Within a mean-field microkinetic model on optB88-vdW//rev-vdW-DF2 (worse than guessing on published processes), the thermal ALD process for Mo5Si3 with MoOCl4 as the first precursor and SiH2I2 as the second reactant on Si-terminated Mo5Si3(110) (doses: 10 Pa for 2 s then 100 Pa for 10 s, with 5 s purges) (remark: this model missed its lab check; some by-products' volatility is assumed; saturation is unsure, as dense layers rebuild the surface; no growth of Mo5Si3, with solid SiO2 favoured; that may be false, as this functional puts deposition too far uphill) is found to have a net Mo growth per cycle at 100 °C of 0.00 atoms/nm², a net Si growth per cycle at 100 °C of 0.00 atoms/nm², a net Mo growth per cycle at 200 °C of 0.00 atoms/nm², a net Si growth per cycle at 200 °C of 0.00 atoms/nm², a net Mo growth per cycle at 300 °C of 0.00 atoms/nm² and a net Si growth per cycle at 300 °C of 0.00 atoms/nm².
Within a mean-field microkinetic model on rev-vdW-DF2 (worse than guessing on published processes), Mo-on-Mo(111) thermal ALD with bis(η5-cyclopentadienyl)dihydridomolybdenum dosed before H2 in each cycle (doses: 10 Pa for 2 s then 100 Pa for 10 s, with 5 s purges) (remark: this model missed its lab check; the precursor already loosens a ligand as it lands; the model has no sink for the precursor's carbon, so any that stays limits growth; no growth of Mo, with solid C favoured; that may be false, as this functional puts deposition too far uphill) is found to have a net Mo growth per cycle at 100 °C of 0.00 atoms/nm² and a net Mo growth per cycle at 200 °C of 0.00 atoms/nm².